Q: What does DFT (r2SCAN) give for amorphous SiO₂ with one OH group to six Si, containing one interstitial In atom (charge +1, mean over cells) (remark: not checked against measurements; the glass is a bond-switching model)?
A: The barrier to migrate 10 Å from its lowest site is 1.00 eV.

Task: estimate the hybrid DFT (HSE06) result for Zn on Si's site next to interstitial Fe in diamond cubic Si (space group Fd-3m) (charge 0, spin 2, about Cs symmetry, nucleus: Fe with 1 Zn at 2.41 Å and 9 Si at 2.48 to 2.91 Å, part of the defect and with the most spin).
Answer: net spin on the atom (in its Voronoi cell) 3.156 electrons, net s spin on the atom (in its PAW sphere) 0.020 electrons, net p spin on the atom (in its PAW sphere) 0.021 electrons and net d spin on the atom (in its PAW sphere) 3.082 electrons